Simulation summary

When platinum at the Σ13 (510)[001] symmetric tilt boundary of body-centered cubic Mo (one solute atom per 0.76 nm²) is calculated with GGA-PBEsol (remark: only its sign in r2SCAN was checked against measurements), the Rice-Wang change in the work of separation per solute atom (negative if embrittling) (solute at its most stable site on either fracture surface) is -0.99 eV. When C at the coincidence-site interface joining Ir(111) to TiN(001) (one solute atom per 1.02 nm², matched at 16:11 surface cells, rotated by 4.3°, TiN strained by 3.6% and 0.3%) is calculated with r²SCAN (remark: this method missed its lab check; an idealized interface, with no sites tried inside the TiN), the Rice-Wang change in the work of separation per solute atom (negative if embrittling) (solute on the Ir fracture surface) is -0.02 eV and the change in the work of separation per area (solute on the Ir fracture surface) is 0.00 J/m². We ran GGA-PBEsol on Ge segregated to the coincidence interface between Ru(0001) and Ta-terminated TaN(0001) in the WC structure (one solute atom per 1.01 nm², matched at 16:13 surface cells, rotated by 13.9°, TaN strained by 2.2% and 2.2%) (remark: the same calculation in r2SCAN missed its lab check; an idealized interface, with no sites tried inside the TaN; the conductor would break within itself first) and found that its Rice-Wang change in the work of separation per solute atom (negative if embrittling) (solute on the Ru fracture surface) is -1.03 eV. We ran GGA-PBEsol on calcium at the coincidence-lattice interface between the (111) face of Cu and the (0001) face of Ru (one solute atom per 0.72 nm², matched at 13:12 surface cells, rotated by 16.1°, Ru strained by -2.7% and -2.7%) (remark: the same calculation in r2SCAN missed its lab check; an idealized interface, with no sites tried inside the Ru; the conductor would break within itself first) and found that its Rice-Wang change in the work of separation per solute atom (negative if embrittling) (solute on the Ru fracture surface) is -2.44 eV.